Simulation summary

crystal	space group	case	theory	remark	result	expt.
Li2MgGeTe4	I-42m	-	r²SCAN	-	ρ 4.16 g/cm3; energy above the convex hull of competing phases 18 meV per atom; E_coh per atom 2.95 eV per atom	-
wurtzite zinc monosulfide	-	(21-30)-oriented surface	r²SCAN	-	surface energy σ 0.5 J/m^2	-
Ga18O18(AsO4)5(PO4)	P1	-	r²SCANh	-	average volume per atom 11 Å³/atom	-
Zr15PbO32	#1	-	r²SCAN0	-	heat of formation -3.6 eV per atom	-
Sn2Ni4Li3	#164	-	r²SCAN	-	heat of formation -0.2 eV per atom	-
ilmenite sodium metaantimonate	#148	-	r²SCAN+rVV10	-	heat of formation -1.8 eV per atom	-
HfVO4	P2/c	-	r²SCAN+U	-	calculated Eg^dir 1.35 eV; calculated E_gap with SO coupling 1.18 eV	-
anilite (Cu7S4)	-	(011)-oriented surface	r²SCAN	-	surface energy σ 0.3 J/m^2	-
InTh3C2	#194	-	r²SCAN	-	heat of formation -0.4 eV per atom	-
HgCd3	P63/mmc	-	r²SCAN+rVV10	-	G-modulus 15 GPa; Young's modulus 41 GPa	-
SrCu2O3	Cmmm	-	r²SCAN+U (on a learned potential's structures, which DFT didn't relax again where its forces were small, with any size correction from that potential's own relaxations)	here with no correction for the supercell's size	O vacancy migration barrier along the lowest-energy path 0.48 eV	-
Ga9Ni2Gd3	#71	(031)-oriented surface	r²SCAN	-	surface energy σ 1.2 J/m^2	-
Rh3NiSr2	#166	(01-12)-oriented surface	r²SCAN	on (01−12), with the saddle 0.88 eV below the gas	DFT-r2SCAN reaction barrier for H2O dissociation starting from the free molecule and clean surface 0.00 eV	-
CuNb	#59	-	r²SCAN+rVV10	-	ρ 8.67 g/cm3; energy above the convex hull of competing phases 139 meV per atom; E_coh per atom 5.33 eV per atom; total density of states (TDOS) at EF 0.55 per eV per atom	-
Ni16Ti6Si7 G-phase	-	-	r²SCAN	-	heat of formation -0.7 eV per atom	-
InHo2Se	#63	-	r²SCAN	4f moments left out	magnetic moment 0.0 μB per atom	-
Sn2AuPd3	#164	-	r²SCAN	-	magnetic moment 0.0 μB per atom	-
Ca3Al2O6	I4/mmm	(001) surface, sites: 1	the study of adsorption in the RPA (on RPBE's orbitals and r²SCAN's structures)	-	fluorine adsorption energy in the random phase approximation 1.43 eV	-
Os2K3RbO6	#147	-	r²SCAN	-	magnetic moment 0.0 μB per atom	-
Ta12ScGd3O36	#8	-	r²SCAN	-	average volume per atom 12 Å³/atom	-
ScNiSi	Pnma	reaction: uptake_O2	the RPA on a reaction (on r²SCAN's orbitals, with some energies from r²SCAN)	with the correction of another form of a product	energy released by reactive uptake of O2 in the random-phase approximation 10.99 eV per molecule	-
Li3Mn3Ti2O10	C2/m	-	r²SCAN+U	-	calculated electronic band gap 1.8 eV	-
titanium disulphide	#166	-	r²SCAN+rVV10	-	ρ 2.93 g/cm3; energy above the convex hull of competing phases 27 meV per atom; E_coh per atom 5.16 eV per atom	TiS2 (P-3m1): cohesive energy 4.94 eV per atom (heats of formation); TiS2 (hexagonal, P-3m1): density 3.22 g/cm³
Zr5Sn3S	P63/mcm	(11-22) surface	the study of adsorption in HSE06+D4 (starting from r²SCAN's structures)	-	adsorption energy of hydrogen from HSE06 with the D4 dispersion correction -1.31 eV; adsorption energy of nitrogen from HSE06 with the D4 dispersion correction -2.63 eV; ΔE_H* − ΔE_N* at the HSE06-D4 level 1.32 eV	-